Simulation summary

Compound & Space group & Method & Average volume per atom [Å3/atom] \\
\hline
BaGaAlSe$_{4}$ & P4/nbm & r2SCAN+rVV10 & 28.3 \\
CsZnP & P6$_{3}$/mmc & r2SCAN & 28.3 \\